First-principles data

pyrite-type OsO₂ was studied in r2SCAN meta-GGA, where its orbital-resolved DOS at E_F for Os 5d (eV⁻¹ per Os atom) equals 0.92 and its orbital-resolved DOS at E_F for O 2p (eV⁻¹ per O atom) equals 0.17.